Within DFT-r2SCAN, an Au substitutional on Ni (Au_Ni) (site 1 of 2) in orthorhombic Ni6AgIn4Bi (space group Imm2) (1-in-18 replacement) is found to have a density of states within about 0.4 eV of the Fermi level of 0.497 states/eV per atom.
Within TM, a neutral N monovacancy (V_N) (site 2 of 5) in trigonal InAl5N5As (space group P3m1) (36-atom host supercell) is found to have a density of states within about 0.4 eV of the Fermi level of 0.207 states/eV per atom.
Within r²SCAN+SOC, a neutral Ta antisite on the W site (Ta_W) in orthorhombic Ta2WTiC4 (space group Cmmm) (32-atom host supercell) is found to have a density of states within about 0.4 eV of the Fermi level of 0.309 states/eV per atom.
Within DFT (LDA), Mg2Ir3Zn6 (space group C2/m) is found to have a density of states within about 0.4 eV of the Fermi level of 0.392 states/eV per atom.